Task: estimate the r2SCAN+rVV10 result for Cu2Au2Se7 (space group P-1, no. 2).
Answer: per-atom electron population of the occupied Cu(3d) states 9.7, copper 3d band centre (filled states only, valence band top at zero) -1.97 eV, per-atom electron population of the occupied Au(5d) states 9.3, gold 5d band centre (filled states only, valence band top at zero) -4.81 eV, per-atom electron population of the occupied Se(4p) states 4.4 and selenium 4p band centre (filled states only, valence band top at zero) -3.38 eV

Q: What does r2SCAN+U give for Li3Ag3CuF8 (space group C2/m, no. 12)?
A: The per-atom electron population of the occupied Ag(4d) states is 9.9, the silver 4d band centre (filled states only, valence band top at zero) is -1.51 eV, the per-atom electron population of the occupied Cu(3d) states is 9.1, the copper 3d band centre (filled states only, valence band top at zero) is -3.49 eV, the per-atom electron population of the occupied F(2p) states is 5.7 and the fluorine 2p band centre (filled states only, valence band top at zero) is -3.53 eV.